Calculated properties

r2SCAN+U gives PrNiO$_{3}$ (Pnma) an interband part of Im ε(ω) at a photon energy of 3 eV of 2.9 and an interband part of Im ε(ω) at a photon energy of 5 eV of 1.2. DFT-r2SCAN predicts that Y$_{2}$Ga$_{2}$Al$_{3}$ (C2/m) has an interband part of Im ε(ω) at a photon energy of 0.5 eV of 63, an interband part of Im ε(ω) at a photon energy of 0.75 eV of 46, an interband part of Im ε(ω) at a photon energy of 1 eV of 32, an interband part of Im ε(ω) at a photon energy of 1.25 eV of 30, an interband part of Im ε(ω) at a photon energy of 1.5 eV of 30 and an interband part of Im ε(ω) at a photon energy of 2 eV of 27. DFT-r2SCAN predicts that BaInAl (Pnma) has an interband part of Im ε(ω) at a photon energy of 0.5 eV of 25, an interband part of Im ε(ω) at a photon energy of 0.75 eV of 21, an interband part of Im ε(ω) at a photon energy of 1 eV of 19, an interband part of Im ε(ω) at a photon energy of 1.25 eV of 28, an interband part of Im ε(ω) at a photon energy of 1.5 eV of 31 and an interband part of Im ε(ω) at a photon energy of 2 eV of 29. r2SCAN+rVV10 gives monoclinic Pd3AuTe8 (C2/m) an interband part of Im ε(ω) at a photon energy of 3 eV of 5.8 and an interband part of Im ε(ω) at a photon energy of 5 eV of 3.9. DFT-r2SCAN predicts that LaPd$_{10}$Pt$_{2}$ (Fmmm) has an interband part of Im ε(ω) at a photon energy of 3 eV of 13 and an interband part of Im ε(ω) at a photon energy of 5 eV of 5.4. DFT-r2SCAN predicts that LaY$_{2}$Ga$_{4}$ (Immm) has an interband part of Im ε(ω) at a photon energy of 3 eV of 13 and an interband part of Im ε(ω) at a photon energy of 5 eV of 9.7. DFT-r2SCAN gives MgCu5 (R32) an interband part of Im ε(ω) at a photon energy of 0.5 eV of 67, an interband part of Im ε(ω) at a photon energy of 0.75 eV of 22, an interband part of Im ε(ω) at a photon energy of 1 eV of 14, an interband part of Im ε(ω) at a photon energy of 1.25 eV of 18, an interband part of Im ε(ω) at a photon energy of 1.5 eV of 16 and an interband part of Im ε(ω) at a photon energy of 2 eV of 8.4. DFT-r2SCAN gives HfZr$_{4}$ (Imma) an interband part of Im ε(ω) at a photon energy of 3 eV of 17 and an interband part of Im ε(ω) at a photon energy of 5 eV of 7.4. DFT-r2SCAN predicts that Ca$_{2}$Ni$_{4}$SbAs$_{3}$ (P$\bar{4}$m2) has an interband part of Im ε(ω) at a photon energy of 3 eV of 8.7 and an interband part of Im ε(ω) at a photon energy of 5 eV of 7.4. DFT-r2SCAN gives Ti2TaAu (P4/mmm) an interband part of Im ε(ω) at a photon energy of 0.5 eV of 58, an interband part of Im ε(ω) at a photon energy of 0.75 eV of 42, an interband part of Im ε(ω) at a photon energy of 1 eV of 43, an interband part of Im ε(ω) at a photon energy of 1.25 eV of 26, an interband part of Im ε(ω) at a photon energy of 1.5 eV of 23 and an interband part of Im ε(ω) at a photon energy of 2 eV of 19. DFT-r2SCAN predicts that Ti2Fe2Zn (Immm) has an interband part of Im ε(ω) at a photon energy of 3 eV of 22 and an interband part of Im ε(ω) at a photon energy of 5 eV of 7.3. r2SCAN+rVV10 predicts that InSn$_{2}$Bi (P4/mmm) has an interband part of Im ε(ω) at a photon energy of 0.5 eV of 139, an interband part of Im ε(ω) at a photon energy of 0.75 eV of 52, an interband part of Im ε(ω) at a photon energy of 1 eV of 54, an interband part of Im ε(ω) at a photon energy of 1.25 eV of 55, an interband part of Im ε(ω) at a photon energy of 1.5 eV of 42 and an interband part of Im ε(ω) at a photon energy of 2 eV of 24. DFT-r2SCAN gives CeZn$_{2}$Ga$_{2}$ (I4/mmm) an interband part of Im ε(ω) at a photon energy of 3 eV of 18 and an interband part of Im ε(ω) at a photon energy of 5 eV of 8.0. DFT-r2SCAN predicts that Zr$_{2}$Ni$_{2}$Si (C2/c) has an interband part of Im ε(ω) at a photon energy of 0.5 eV of 91, an interband part of Im ε(ω) at a photon energy of 0.75 eV of 55, an interband part of Im ε(ω) at a photon energy of 1 eV of 40, an interband part of Im ε(ω) at a photon energy of 1.25 eV of 31, an interband part of Im ε(ω) at a photon energy of 1.5 eV of 27 and an interband part of Im ε(ω) at a photon energy of 2 eV of 16. DFT-r2SCAN gives Nb$_{4}$B$_{3}$C$_{2}$ (Cmcm) an interband part of Im ε(ω) at a photon energy of 0.5 eV of 59, an interband part of Im ε(ω) at a photon energy of 0.75 eV of 39, an interband part of Im ε(ω) at a photon energy of 1 eV of 31, an interband part of Im ε(ω) at a photon energy of 1.25 eV of 30, an interband part of Im ε(ω) at a photon energy of 1.5 eV of 30 and an interband part of Im ε(ω) at a photon energy of 2 eV of 36. DFT-r2SCAN gives Ba$_{2}$EuReO$_{6}$ (Fm$\bar{3}$m) an interband part of Im ε(ω) at a photon energy of 3 eV of 0.09 and an interband part of Im ε(ω) at a photon energy of 5 eV of 3.4. DFT-r2SCAN gives Sc8RhGa3 (P63mc) an interband part of Im ε(ω) at a photon energy of 3 eV of 13 and an interband part of Im ε(ω) at a photon energy of 5 eV of 7.7. DFT-r2SCAN gives LaY$_{2}$In$_{9}$ (P4/mmm) an interband part of Im ε(ω) at a photon energy of 3 eV of 8.6 and an interband part of Im ε(ω) at a photon energy of 5 eV of 7.3. DFT-r2SCAN gives YRhAgIn (F-43m) an interband part of Im ε(ω) at a photon energy of 3 eV of 6.8 and an interband part of Im ε(ω) at a photon energy of 5 eV of 10. DFT-r2SCAN gives V$_{2}$MoGe (P4$_{2}$/mmc) an interband part of Im ε(ω) at a photon energy of 0.5 eV of 93, an interband part of Im ε(ω) at a photon energy of 0.75 eV of 62, an interband part of Im ε(ω) at a photon energy of 1 eV of 50, an interband part of Im ε(ω) at a photon energy of 1.25 eV of 47, an interband part of Im ε(ω) at a photon energy of 1.5 eV of 40 and an interband part of Im ε(ω) at a photon energy of 2 eV of 35. DFT-r2SCAN gives La$_{2}$Mg$_{16}$Al (R3m) an interband part of Im ε(ω) at a photon energy of 0.5 eV of 102, an interband part of Im ε(ω) at a photon energy of 0.75 eV of 65, an interband part of Im ε(ω) at a photon energy of 1 eV of 58, an interband part of Im ε(ω) at a photon energy of 1.25 eV of 57, an interband part of Im ε(ω) at a photon energy of 1.5 eV of 50 and an interband part of Im ε(ω) at a photon energy of 2 eV of 20. DFT-r2SCAN gives BaYMg$_{6}$ (P$\bar{6}$m2) an interband part of Im ε(ω) at a photon energy of 3 eV of 8.2 and an interband part of Im ε(ω) at a photon energy of 5 eV of 3.0. DFT-r2SCAN gives Mn4GaAlC2 (P-6m2) an interband part of Im ε(ω) at a photon energy of 3 eV of 16 and an interband part of Im ε(ω) at a photon energy of 5 eV of 14. DFT-r2SCAN gives Co$_{3}$Rh$_{2}$Ga$_{8}$ (Cmmm) an interband part of Im ε(ω) at a photon energy of 0.5 eV of 58, an interband part of Im ε(ω) at a photon energy of 0.75 eV of 38, an interband part of Im ε(ω) at a photon energy of 1 eV of 40, an interband part of Im ε(ω) at a photon energy of 1.25 eV of 32, an interband part of Im ε(ω) at a photon energy of 1.5 eV of 23 and an interband part of Im ε(ω) at a photon energy of 2 eV of 14.